Computed values

hydrogen interstitial defect in a-Sn-Zn-O, Sn/Zn = 1/2, mean over sites | r2SCAN + transition-state theory (remark: a learned potential made the glass; not checked against measurements; leaves out hops that are too fast for the theory, which lowers the mean) | log10 proton hopping rate [s⁻¹], lowest-E_a jump to a neighboring O, charge +1, 100 °C 6.2 | log10 proton hopping rate [s⁻¹], lowest-E_a jump to a neighboring O, charge +1, 250 °C 8.2 | log10 proton hopping rate [s⁻¹], lowest-E_a jump to a neighboring O, charge +1, 400 °C 9.1
α-cristobalite SiO2(101) with a single-silanol density of 4.9 nm⁻², band of the C-H stretch of CH2 bonded to C and N (the 2nd highest in wavenumber of 3 such; one mode per cell) at the reacting site after the step O-H* + SiMe3(NC4H8) → O-SiMe2(NC4H8)* + CH4, 1.6 nm² cell | PBEsol (remark: such values missed their lab check in r2SCAN+rVV10; the product may have lower forms) | harmonic frequency 3009 cm^-1
an O vacancy with added N near the interface of amorphous HfO2 on amorphous SiO2, 1.2 Å into the amorphous HfO2 from interface 1 | r²SCAN (remark: one site in one model; a nearby site is lower; a lower state of another sort isn't counted; a lower structure may be missing; not checked against measurements) | binding energy with respect to atomic N (positive = exothermic binding) at E_F = E_V + E_g/2 of amorphous HfO2 5.49 eV
AlN (P63mc), Al PKA, wurtzite structure, bonded to 4 N, 192-atom cell at 0 K, kicked about 3° off [10-10], 59° from pointing at a bonded neighbour, on a line that passes 0.5 Å from the N atom 3.6 Å ahead, one trajectory after a recoil of 97.2 eV | r2SCAN molecular dynamics | elapsed time t at peak PE 61.8 fs | distance between the recoiling atom and its original site at the time of maximum PE 4.67 Å | minimum Al–Al pair separation r_min attained in the simulation box 1.59 Å | minimum Al–N distance reached in the cell 1.10 Å | minimum N–N pair separation r_min attained in the simulation box 1.10 Å
hydrolytic Si–O scission aided by H3PO4(aq) in the Si(CH3)2F-OSiH3 cluster representing a low-k SiCOH dielectric, 3 further explicit waters, etchant at 1 mol/L, associative path | r2SCAN-D4/SMD//B3LYP-D4 (remark: this method missed its lab check) | ΔG of the reactant complex vs. separated reactants (25 °C) 26.4 kJ mol⁻¹ | G_rel of the 1st TS (forming Si–O bond, 25 °C, zero at separated reactants) 66.5 kJ mol⁻¹ | Gibbs energy of the addition intermediate at 25 °C measured from the isolated reactants 62.7 kJ mol⁻¹ | free energy of the second transition state (Si–O bond breaking and 2 hydrogen transfers) with respect to the isolated reactants at 25 °C 81.1 kJ mol⁻¹ | free energy of the product complex with respect to the isolated reactants at 25 °C 28.3 kJ mol⁻¹
ferroelectric Pca2_1 HfO2(001) film sandwiched between N-terminated TiN(111) electrodes under short-circuit conditions, 8 cation planes thick, rock-salt TiN strained to fit the film, abrupt single-domain model, polarization counted from cubic fluorite | TASK on r2SCAN+rVV10 geometries (remark: not checked against measurements; an electrode reconstructed) | through-thickness electric field in the film (positive along P, negative against it) 11.8 MV/cm
NiCp(NO) adsorbed on Ni-terminated δ-Ni2Si(100) (axes b < a < c) precovered with 3.8 Cl per nm², 1.05 nm² cell | rev-vdW-DF2 (remark: the layer rearranges into a higher form than its reference, and a lower one may exist; an adsorbate's ring lies on the surface, and has nearly left its metal) | d_min(Ni–Si), adsorbate Ni to surface Si 2.31 Å | d_min(Ni_ads-Ni_surf) 2.50 Å | d_min(C–Ni), adsorbate C to surface Ni 2.15 Å | d_min(N–Ni), adsorbate N to surface Ni 1.83 Å | longest intra-adsorbate C-C bond length 1.48 Å | internal Ni-C bond length of the adsorbate 2.01 Å
AlSb (F-43m) with C on 1.56% of the Sb sites (2.7×10²⁰ cm⁻³), periodic array of neutral dopants, at the undoped r2SCAN+rVV10 lattice, no spin-orbit coupling | TASK on r2SCAN geometries (remark: not checked against measurements) | folding-corrected band slope dE/dk at the Fermi surface relative to the undoped band's 0.98 | Bloch character of the unfolded band at the Fermi energy 95 % | fraction of the band's weight on carbon at the Fermi surface 0.4 % | host band weight on the substitution site before doping (at the Fermi surface) 1.4 %
Mo(N(CH3)2)4 adsorbed on Mo(321) precovered with 7.2 C per nm², 1.67 nm² cell | optB88-vdW//rev-vdW-DF2 (remark: the same calculation in rev-vdW-DF2 missed its lab check on clean surfaces; the surface itself rearranges; an adsorbed state may be short-lived) | adsorbate binding energy (negative = attractive) -4.65 eV
baddeleyite (ZrO2), (C_{O} + La_{Zr}) complex, charge +3, on the O site with 3 Zr at 2.05 to 2.16 Å, atom: O with 1 C at 1.32 Å, 2 Zr at 2.30 to 2.32 Å and 1 La at 2.46 Å, 1.3 Å from the defect | HSE06 ΔSCF on r2SCAN geometries (remark: such values missed their lab check) | O 1s binding energy shift with respect to the corresponding site in the pristine bulk 3.54 eV | O 1s XPS chemical shift vs. the mean of all oxygen sites in the defect-free crystal 3.29 eV
amorphous oxide with a metal composition of In:Ga:Zn = 5:1:6, Zn atom (with a share of the trapped electrons; neighbours O at 1.96, 2.04 and 2.07 Å; nearest metal Zn at 2.36 Å; 3.18 Å from the defect) at interstitial H (charge -1; as a hydroxyl; nearest metals Zn at 2.3 Å, In at 2.5 Å, Ga at 2.8 Å, In at 3.0 Å and Zn at 3.2 Å) | r²SCAN (remark: not checked against measurements; a learned potential made the glass; it may ionize in a larger cell; metals trap two of the electrons, and in HSE06 such forms are almost never as stable as charge +1; includes a lasting rearrangement of the glass; without the cell's charged background, about 0.2 eV higher per unit of positive charge; with the core hole its sign may differ) | initial-state zinc 1s core-electron binding energy minus its mean value in the film without defects 0.63 eV | initial-state Zn 1s core-level shift (CLS) from the same atom's binding energy in the pristine structure 0.57 eV
single Al atom adsorbed at an A-type, square-microfaceted step of Hf(0001) | RPBE (remark: the same calculation in r2SCAN+rVV10 missed its lab check on metal adatoms; the slab's magnetism may be an artefact) | atomic adsorption energy at the ascending step edge, relative to the free atom (negative if bound) -3.818 eV
dissociation of adsorbed O2 into 2 adsorbed O on Rh(111) precovered with 2.5 N,N'-dimethylacetamidinate per nm², 1.57 nm² cell, Me-amd: N,N'-dimethylacetamidinate | harmonic transition-state theory on RPBE//rev-vdW-DF2 | log10 of the rate constant of the forward reaction in s⁻¹ at 200 °C 11.9 | log10 of the rate constant of the forward reaction in s⁻¹ at 300 °C 12.1 | log10 of the rate constant of the forward reaction in s⁻¹ at 400 °C 12.2 | log10 k_b (s⁻¹ per site, unit coverages) at 300 °C -8.6
CHCOH on Ir(100) | rev-vdW-DF2 (remark: this method missed its lab check) | adsorbate binding energy (negative = attractive) -4.39 eV | ΔE_f (vs. CH4(g), H2O(g), H2(g)) 1.11 eV
wurtzite GaN with Sr on 8.33% of the cation sites and Zr on 8.33% of the cation sites, stress-free, one quasi-random Ga40Sr4Zr4N48 cell | r2SCAN+rVV10 (remark: this method missed its lab check) | ε_∞,⊥ 5.86 | ε_∞ parallel to c 6.04
an As dangling bond (backed by two Ga and one In) near the interface of Al2O3 on In0.5Ga0.5As(110), 1.0 Å into the In0.5Ga0.5As from interface 1, the upper (110) face of In0.5Ga0.5As against Al2O3, total charge 0, reaction: As• + H2O → As-OH + H | LC-ωPBE (remark: one path at one site in one model; the released atom ends up bonded, not free; an end point may not be fully relaxed; the climb out of an intermediate well exceeds this barrier; more than one step, with one saddle converged; not checked against measurements) | energy of the transition state relative to the final state 0.66 eV
reaction Ru(tmm)(CO)3* → Ru(CO)3* + tmm* on Ru(10-15) precovered with 8.9 O per nm², 1.69 nm² cell, tmm: trimethylenemethane | r2SCAN+rVV10//rev-vdW-DF2 (remark: the same calculation in rev-vdW-DF2 missed its lab check on clean surfaces' barriers; the layer has a lower arrangement that the search missed; the layer rearranges into a higher form than its reference, and a lower one may exist; the search may have missed a lower arrangement of the layer) | transition-state energy relative to the gas-phase reactant -2.22 eV
the reaction MoCl4* → MoCl3* + Cl* on Si-terminated tetragonal MoSi2(112) precovered with 6.5 CH3 per nm², 1.24 nm² cell | harmonic transition-state theory on rev-vdW-DF2 (remark: this method missed its lab check on clean surfaces' barriers; the surface itself rearranges; the layer rearranges into a higher form than its reference, and a lower one may exist; the layer has a lower arrangement that the search missed; may include a further rebuilding of the surface; may be too fast, as any rise to the separated fragments isn't counted) | log10 of the rate constant of the forward reaction in s⁻¹ at 200 °C 9.1 | log10 of the rate constant of the forward reaction in s⁻¹ at 300 °C 9.7 | log10 of the rate constant of the forward reaction in s⁻¹ at 400 °C 10.2
non-crystalline In-Ga oxide of metal composition In:Ga = 1:5, Ga atom (bonded to 4 O; 3.59 Å from the defect) (the lower in coupling of 2 such) at an O vacancy holding one H (charge +1; as H on metal; the missing O was bonded to 3 Ga; nearest metals Ga at 1.9 Å, Ga at 2.1 Å, Ga at 2.4 Å, Ga at 3.4 Å and Ga at 3.6 Å) | r²SCAN (remark: such values missed their lab check; a learned potential made the glass; includes a lasting rearrangement of the glass; the sign means little, as η is near 1) | ⁷¹Ga quadrupole coupling constant (C_Q) 19.2 MHz | asymmetry parameter η of the electric field gradient tensor 0.95
O_i near the SiO2/Si(001) interface, biaxially stretched by 1.5%, 5.1 Å into the amorphous SiO2 from interface 2, bonded to 1 O + 1 Si at charge 0, bonded to 2 Si at charge -2, Fermi level at the VBM of Si, against O2 molecules | HISS (remark: one site in one model; not converged with the cell's size; its depth differs with its charge; not checked against measurements) | formation energy for a defect charge of -2 2.79 eV
reaction of MoO2BrI with HI to form MoO2I2 and HBr in the gas phase | transition-state theory with Eckart tunneling on PW6B95-D3(BJ)//ωB97X-D3(BJ) (remark: the same calculation in ωB97M-V missed its lab check on rates) | log₁₀ of the second-order rate constant (cm³ molecule⁻¹ s⁻¹) in the infinite-pressure limit at 100 °C -21.2 | log₁₀ of the second-order rate constant (cm³ molecule⁻¹ s⁻¹) in the infinite-pressure limit at 200 °C -19.6 | log₁₀ of the second-order rate constant (cm³ molecule⁻¹ s⁻¹) in the infinite-pressure limit at 300 °C -18.5 | log₁₀ of the second-order rate constant (cm³ molecule⁻¹ s⁻¹) in the infinite-pressure limit at 400 °C -17.7
amorphous oxide with a metal composition of In:Ga:Zn = 1:1:2, 90 O atoms, defect-free, quenched sample 8 | r2SCAN with semicore states (remark: such values missed their lab check; a learned potential made the glass) | absolute oxygen-17 quadrupolar coupling C_Q averaged over all oxygen atoms 3.49 MHz | average absolute nuclear quadrupole coupling constant (C_Q) of ¹⁷O for the 39 sites with 3-fold metal coordination 4.59 MHz | average absolute nuclear quadrupole coupling constant (C_Q) of ¹⁷O for the 51 sites with 4-fold metal coordination 2.64 MHz
one chlorine atom on suspended monolayer 1H-WS2 with a single top-side sulfur vacancy | transition-state theory on HSE06-D3(BJ) on r2SCAN+rVV10 geometries (remark: not checked against measurements; bonds of the sheet break open; the atom probably desorbs more easily than it passes; rough, by a factor of ten or more; no tunnelling) | log10(k / s⁻¹) for passage through the sheet from the landing site on approach from above, 25 °C -125.2 | log10(k / s⁻¹) for passage through the sheet from the landing site on approach from above, 400 °C -48.3
pristine InP(110), C atom (in C2H6In; bonded to 3 H and In; C-In 2.23 Å) of reacted InMe3 (split into C2H6In (on In and P) and CH3 (on P)), coverage 0.68 per nm² | HSE06 ΔSCF on r2SCAN+rVV10 geometries (remark: its lab check passed, but had no case like this; other products may be lower) | C 1s binding energy (referenced to the vacuum level of the adsorbate-free surface, calibrated to one measured line) 288.18 eV
pristine GaAs(110), surface As atom (bonded to 3 Ga, and to W of the adsorbate; 0.2 Å below the adsorbate-free surface's top heavy atom) beside intact adsorbed WF6, coverage 0.74 per nm² | HSE06 ΔSCF on r2SCAN+rVV10 geometries (remark: its lab check passed, but had no case like this) | As 3d5/2 BE shift from the substrate signal 0.27 eV
Ge-I, Cu_{Ge}, at the measured lattice, charge 0, spin 1/2, about Cs symmetry, nucleus: Ge with 4 Ge at 2.45 to 2.47 Å, 6.12 Å from the atom with the most spin, mean of 4 alike | HSE06 (remark: probably depends on the cell's size; sensitive to the k-mesh; the isotropic part lacks core polarization) | ⁷³Ge isotropic HF parameter a -2.58 MHz | uniaxial part (A∥ − A_iso)/2 of the Ge-73 hyperfine tensor -1.19 MHz
a-SiC:H with 42 at.% H (modeled as Si40C44H60), reaction Si-Si + CH3OH → Si-OCH3 + H-Si of one molecule with one Si-Si bond, at one 2.4 Å bond picked for a low transition state and for a low product, with the attacked Si bonded to 3 C and 1 Si, and the leaving Si to 3 C and 1 Si at angles of 96°, 101° and 118° to the bond | r2SCAN+rVV10 (remark: this method missed its lab check on reaction energies; the glass is a bond-switching model) | reaction free energy (25 °C, 1 bar of each gas) 0.20 eV | reaction free energy (400 °C, 1 bar of each gas) 0.94 eV | reaction free energy (900 °C, 1 bar of each gas) 1.87 eV
(O2)_i in a-GaZnO (Ga:Zn = 2:1), mean over sites beside voids | r²SCAN (remark: a learned potential made the glass; not checked against measurements; it may sooner change its charge at most sites; a lower hop is often missed; one hop doesn't show how mobile it is) | lowest single-jump migration energy E_m of O2 (charge 0) 1.44 eV
adsorbed SiHCl3 on bare Pt(111), coverage 0.94 per nm², intact | r2SCAN+rVV10 (remark: this method missed its lab check; at best metastable, as a reacted form is lower in r2SCAN+rVV10) | electronic adsorption energy ΔE_ads, exothermic negative -0.69 eV
bare WC(0001), ending in W, ordered monolayer of the carboxylic acid C9H18O2 (R-COOH → RCOO* + ½ H2, R = octyl), 5.47 molecules per nm², 2 per cell | optB88-vdW on rev-vdW-DF2 geometries (remark: not checked against measurements; noisy by about 0.05 eV) | φ (uncoated substrate) 5.08 eV
bare α-Al2O3 (1-102) substrate, surface Al atom (bonded to 5 O, and to N of the adsorbate; 0.2 Å below the adsorbate-free surface's top heavy atom) beside intact adsorbed pyridine, coverage 0.82 per nm² | PBEsol ΔSCF on r2SCAN+rVV10 geometries | Al 2p3/2 BE shift from the substrate signal -0.09 eV
m-HfO2, (C_{O} + Mg_{Hf}) complex, charge +1, spin 1/2, on the O site with 3 Hf at a mean 2.08 Å, about C1 symmetry, nucleus: Hf with 6 O at 2.03 to 2.23 Å and 1 C at 2.40 Å, 2.4 Å from the atom with the most spin | HSE06 (remark: the isotropic part lacks core polarization) | isotropic hyperfine coupling constant of ¹⁷⁷Hf 69.9 MHz | ¹⁷⁷Hf dipolar HFC A_dip (A∥ = A_iso + 2A_dip) 5.96 MHz